DFT results

When CH3C(C)CCCH3(ads) → 2 CH3CC(ads) on Ru(10-11) is calculated with r2SCAN+rVV10//rev-vdW-DF2 (remark: not checked against measurements), the reaction energy for separately adsorbed reactants and products is -0.48 eV.